DFT results

crystal  space group  case  theory  remark  result
Al<sub>5</sub>Co<sub>2</sub>  P6<sub>3</sub>/mmc, hexagonal  -  HSE06  -  electronic density of states near the Fermi level (within about 0.4 eV) 0.148 states/eV per atom
W5Ge4Si6  I4mm  Mo substituting for W (next to 4 Ge and 6 Si), 10% Mo  r2SCAN  -  a 3.256 Å; cell length c 39.78 Å; mean dopant–neighbour distance over the 10 closest atoms 2.649 Å; per-atom volume change ΔV/V<sub>0</sub> -0.026 %
BiNbZr<sub>3</sub> (100) surface  C2/m, monoclinic  10.9 Å film  r2SCAN  -  specific surface energy 1.66 J m-2
HfMg<sub>3</sub>N<sub>6</sub>Ti<sub>2</sub>  C2/m, monoclinic  substitutional sulfur on the nitrogen site (SN) (site 2 of 2), 1 in 18  HSE06  -  computed widest band gap in the vicinity of the Fermi level 1.618 eV; computed energy of the lowest unoccupied state relative to the highest occupied state 0.000 eV
CsRu2As2  I4/mmm  neutral Ru-on-As antisite, 25-atom cell  r2SCAN+rVV10  -  electronic density of states near the Fermi level (within about 0.4 eV) 0.622 states/eV per atom
ScGeSbSe4  R3m  neutral Se vacancy (next to 3 Ge), 28-atom cell  rev-vdW-DF2  -  electronic density of states near the Fermi level (within about 0.4 eV) 0.358 states/eV per atom
SbSc<sub>2</sub>Te (110) surface  P4/mmm, tetragonal  8.7 Å film  r2SCAN  doubtful  electronic density of states near the Fermi level (within about 0.2 eV) 0.460 states/eV per atom
Ga<sub>2</sub>Sr<sub>2</sub>Zn  C2/m, monoclinic  neutral zinc on the gallium site (ZnGa) (4-fold site), 30-atom cell, from the pure elements  PBEsol  -  formation energy 0.47 eV
BRh<sub>6</sub>Sn<sub>4</sub>  P6<sub>3</sub>/mmc, hexagonal  substitutional phosphorus on the boron site (PB), 1 in 4  PET-OMat-S (machine-learned potential)  -  substitution energy 0.12 eV
fluorite-type cobalt disilicide  Fm-3m, cubic  substitutional titanium on the silicon site (TiSi), 1 in 16  HSE06  -  electronic density of states near the Fermi level (within about 0.4 eV) 0.299 states/eV per atom
AlInS<sub>2</sub>  Pnma, orthorhombic  neutral aluminum vacancy (VAl), 32-atom cell  MS-PBEl  -  computed widest band gap in the vicinity of the Fermi level 0.659 eV; computed energy of the lowest unoccupied state relative to the highest occupied state 0.000 eV
Cu3Ag2Cd  Cmmm  -  MACE-MPA-0 (machine-learned potential)  doubtful: it relaxed to a cell whose proportions differ from the given one's by over 8%  maximum phonon frequency at Γ (simulation cell) 180.3 cm⁻¹
BiGaO<sub>3</sub> (001) surface  P2<sub>1</sub>/c, monoclinic  11.3 Å film  r2SCAN+rVV10  -  electron affinity χ 2.72 eV
Mo2N3  Cm  neutral N interstitial, 30-atom cell  r2SCAN  -  total spin magnetic moment of the cell 0.958 Bohr magnetons; max. atomic spin moment m<sub>s</sub> 0.359 Bohr magnetons
Cu<sub>6</sub>PtZn  P4/mmm, tetragonal  substitutional tin on the zinc site (SnZn), 1 in 4  r2SCAN+SOC  -  electronic density of states near the Fermi level (within about 0.4 eV) 0.286 states/eV per atom
Y3Co2Sn3  P-1  Bi substituting for Sn (3-fold site), 1 in 12  v2-sregTM  -  electronic density of states near the Fermi level (within about 0.4 eV) 0.679 states/eV per atom